DFT results

rhombohedral Be$_6$BCl$_3$F$_{12}$ (space group R3m), (11-20) surface plane by r²SCAN (remark: perhaps lowered by a distortion) -> specific surface energy 0.58 J/m2
Li3LaAs2 (space group P-3m1), (0001) surface by r²SCAN (remark: may be polar) -> specific surface energy 0.84 J/m2
tetragonal thallium metaphosphate (TlPO$_3$) (space group P-42$_1$c), (103) surface plane by r²SCAN -> specific surface energy 0.22 J/m2
RhSn (space group P213), (201) surface by r²SCAN -> specific surface energy 1.17 J/m2
Ba4CeMn3(PO4)8 (space group C2/m), (20-3) surface by r²SCAN -> specific surface energy 0.72 J/m2
ZrCoSi (space group P-62m), (20-21) surface, no spin by PBEsol -> specific surface energy 2.28 J/m2
Pb8Bi9Te9 (space group Imm2), (010) surface by r2SCAN+rVV10 -> specific surface energy 0.34 J/m2
orthorhombic LiRhAl$_2$ (space group Cmcm), (010) surface plane by r²SCAN -> specific surface energy 1.24 J/m2
orthorhombic KAgSnTe$_2$ (space group Pnma), (101) surface plane by r2SCAN+rVV10 -> specific surface energy 0.29 J/m2
tetragonal Hf$_2$TaSi$_2$ (space group P4/mbm), (111) surface plane by r²SCAN -> specific surface energy 2.46 J/m2
monoclinic Hf$_3$BN (space group P2$_1$/m), (10-4) surface plane by r²SCAN -> specific surface energy 2.45 J/m2
rhombohedral Ca$_2$MgPd$_{13}$Si$_2$ (space group R3m), (0001) surface plane by r²SCAN -> specific surface energy 1.20 J/m2
monoclinic K$_2$(SH)(SeH) (space group Pm), (100) surface plane by r2SCAN+rVV10 -> specific surface energy 0.19 J/m2
La4HfIr3O14 (space group R-3m), (10-14) surface by r²SCAN -> specific surface energy 1.25 J/m2
trigonal Cs$_4$La$_7$Th$_5$Ge$_{10}$Se$_{14}$ (space group P3m1), (0001) surface plane by r²SCAN -> specific surface energy 0.03 J/m2
orthorhombic CuAl$_2$PN$_4$ (space group Pnma), (310) surface plane by r²SCAN -> specific surface energy 1.86 J/m2
cubic RaHfO$_3$ (space group Pm-3m), (100) surface plane by r²SCAN -> specific surface energy 1.19 J/m2
MgIn30TcSe40S8(001) slab (space group P1, triclinic) by r2SCAN+rVV10 -> specific surface energy 0.39 J/m2
tetragonal AgCuAl$_2$Te$_4$ (space group I-4), (110) surface plane by r2SCAN+rVV10 -> specific surface energy 0.48 J/m2
monoclinic Co$_4$Ge$_3$As (space group Pm), (10-1) surface plane by r²SCAN -> specific surface energy 1.63 J/m2
tetragonal RhPt$_2$ (space group I4/mmm), (101) surface plane by r2SCAN+rVV10 -> specific surface energy 2.54 J/m2
orthorhombic BaWS$_4$ (space group Pnma), (001) surface plane by r2SCAN+rVV10 -> specific surface energy 0.27 J/m2
Mg3Cu2 (space group P4132), (210) surface by r²SCAN -> specific surface energy 1.03 J/m2
trigonal RaPb$_2$TeSe$_2$ (space group P-3m1), (01-12) surface plane by r²SCAN -> specific surface energy 0.23 J/m2